We ran LC-ωPBE-D3(BJ)/SMD//B3LYP-D4 on the aqueous cleavage of the Si-Si bond of SiF3-SiH2CH3 (a cluster model of carbon-doped silicon) by HF2⁻ (3 further explicit waters, etchant at 1 mol/L, associative path) (remark: this method missed its lab check) and found that its Gibbs energy of activation Δ‡G for TS1 measured from the isolated reactants (formation of the Si-F bond, 25 °C) is 22.4 kJ/mol, its Gibbs free energy of the first intermediate (adduct) relative to the separated reactants at 25 °C is -8.8 kJ/mol, its Gibbs free energy ΔG at 25 °C of the second transition state, in which the Si–F bond forms and hydrogen is transferred, referenced to infinitely separated reactants is 24.4 kJ/mol, its ΔG(IM2) relative to isolated reactants (adduct, T = 25 °C) is 18.8 kJ/mol, its Gibbs energy of the third transition state relative to the separated reactants (Si-Si breaks and 2 H transfers, 25 °C) is 93.2 kJ/mol and its Gibbs free energy of the product complex relative to the separated reactants at 25 °C is -134.2 kJ/mol.

When the aqueous cleavage of the Si-O bond of Si(CH3)(OH)2-OSiH3 (a cluster model of a low-k organosilicate) by water (helped by acetic acid) (microsolvated by 3 extra waters, 1 mol/L etchant, associative route) is calculated with PBE0-D3(BJ)/SMD//B3LYP-D4 (remark: this method missed its lab check; in ωB97M-V/SMD it lies below a neighboring minimum, so is no barrier from that side), the Gibbs energy of activation Δ‡G for TS1 measured from the isolated reactants (formation of the Si-O bond, 25 °C) is 71.8 kJ/mol.

We ran ωB97M-V/C-PCM//B3LYP-D4 on the aqueous cleavage of the Si-Sb bond of SiH2(OH)-SbH2 (a cluster model of antimony-doped silicon) by F⁻ with NH4⁺ (3 additional explicit water molecules, 1 M preassociated etchant, associative pathway) (remark: this method missed its lab check; the vibrations don't confirm a saddle) and found that its Gibbs energy of activation Δ‡G for TS1 measured from the isolated reactants (formation of the Si-F bond, 25 °C) is 38.3 kJ/mol.

When the splitting of the silicon–chlorine bond of Si(SiH₃)₃–Cl (a cluster mimicking silicon etched with a halogen) by HF₂⁻ in water (no additional explicit waters, 1 M etchant, associative pathway) is calculated with DLPNO-CCSD(T)/CBS//B3LYP-D4 plus ωB97M-V/SMD solvation (remark: this method missed its lab check; no saddle was found, so a constrained structure stands in for it; in ωB97M-V/SMD it lies below a neighboring minimum, so is no barrier from that side; with so few waters the separated reactants lie too high, so the etchant seems too reactive), the activation free energy ΔG‡ from the isolated reactants to TS1 at 25 °C (H transfer with formation of the Si-F bond) is 27.2 kJ/mol.

When the aqueous cleavage of the Ge-Si bond of GeH2(SiH3)-SiH3 (a cluster model of SiGe) by OH⁻ (no further explicit waters, etchant at 1 mol/L, direct path with no adduct) is calculated with DLPNO-CCSD(T)/CBS//B3LYP-D4 plus ωB97M-V/SMD solvation (remark: this method missed its lab check; no saddle was found, so a constrained structure stands in for it; with so few waters the separated reactants lie too high, so the etchant seems too reactive), the ΔG(TS1) vs. separated reactants (Ge-O forms, Ge-Si breaks, 25 °C) is 76.4 kJ/mol.

We ran LC-ωPBE-D3(BJ)/SMD//B3LYP-D4 on H₃O⁺-assisted hydrolysis of In(OH)₂(H₂O)–PH₂ (a cluster mimicking InP) at the In–P bond in water (hydrolysis reaction, 3 additional explicit waters, etchant concentration 1 mol/L) (remark: this method missed its lab check; includes the metal's uptake of water; the metal may hold too few waters) and found that its G(TS1) − G(separated reactants), 3 H transfers, 25 °C is 39.6 kJ/mol, its G_INT − ΣG(isolated reactants) at 25 °C for the intact-bond intermediate with nothing new on the metal apart from water is -15.7 kJ/mol and its Gibbs free energy of the product complex relative to the separated reactants at 25 °C is -13.0 kJ/mol.

When the aqueous-phase hydrolysis of the Si-O linkage by water in the Si(GeH₃)₃-OH cluster representing SiGe (microsolvated by 3 additional waters, in pure water, associative channel) is calculated with PBE0-D3(BJ)/SMD//B3LYP-D4 (remark: this method missed its lab check; in ωB97M-V/SMD it lies below a neighboring minimum, so is no barrier from that side; the vibrations don't confirm a saddle), the activation free energy ΔG‡ from the isolated reactants to TS1 at 25 °C (H transfer with formation of the Si-O bond) is 78.8 kJ/mol.

We ran ωB97M-V/C-PCM//B3LYP-D4 on the aqueous cleavage of the Si-Si bond of SiH(OSiH3)2-SiH3 (a cluster model of silicon's native oxide) by NH2O⁻ (3 further explicit waters, etchant at 1 mol/L, associative path) (remark: this method missed its lab check; in ωB97M-V/SMD it lies below a neighboring minimum, so is no barrier from that side) and found that its activation free energy ΔG‡ from the isolated reactants to TS1 at 25 °C (H transfer with formation of the Si-O bond) is 20.1 kJ/mol.

We ran ωB97M-V/C-PCM//B3LYP-D4 on silicon cluster Si(SiH₃)₂F-H: Si-H cleavage by acid hydrolysis with aqueous H₃O⁺ (microsolvated by 3 extra waters, 1 mol/L etchant, associative route) (remark: this method missed its lab check; no saddle was found, so a constrained structure stands in for it; probably too high, as the hydronium must stay beside the bond) and found that its Gibbs energy of activation Δ‡G for TS1 measured from the isolated reactants (formation of the Si-O bond, 25 °C) is 92.3 kJ/mol.

We ran ωB97M-V/C-PCM//B3LYP-D4 on the aqueous cleavage of the Si-Si bond of SiH(SiH3)F-SiH3 (a cluster model of silicon) by OH⁻ with N(CH3)4⁺ (3 further explicit waters, etchant at 1 mol/L, its parts already together, associative path) (remark: this method missed its lab check; no saddle was found, so a constrained structure stands in for it; in ωB97M-V/SMD it lies below a neighboring minimum, so is no barrier from that side) and found that its activation free energy ΔG‡ from the isolated reactants to TS1 at 25 °C (H transfer with formation of the Si-O bond) is 33.5 kJ/mol.

We ran ωB97M-V/SMD//B3LYP-D4 on the aqueous cleavage of the Mo-O bond of MoO2(OH)-OMoO2OH (a cluster model of MoO3) by H3PO4 (3 further explicit waters, etchant at 1 mol/L, a path on which the metal first binds the new group) (remark: this method missed its lab check; includes the metal's uptake of water; the metal may hold too few waters; forms with a further bridge, which can be much lower, were left out) and found that its activation free energy ΔG‡ from the isolated reactants to TS1 at 25 °C (H transfer with formation of the Mo-O bond) is 19.8 kJ/mol, its intermediate free energy referenced to the free reactants (bond not yet broken, entering group other than water bonded to the metal, 25 °C) is -14.3 kJ/mol, its ΔG_TS2 relative to the free reactants (Mo-O breaking, T = 25 °C) is 21.4 kJ/mol and its Gibbs free energy of the product complex relative to the separated reactants at 25 °C is -1.7 kJ/mol.

We ran ωB97M-V/SMD//B3LYP-D4 on the aqueous oxidation of the Si-C bond of SiF3-CH2SiH3 (a cluster model of SiC or SiCO) by H2O2 (3 further explicit waters, etchant at 1 mol/L, multistep oxidation) (remark: this method missed its lab check; in ωB97M-V/SMD it lies below a neighboring minimum, so is no barrier from that side) and found that its activation free energy ΔG‡ from the isolated reactants to TS1 at 25 °C (H transfer with formation of the Si-O bond) is 45.8 kJ/mol.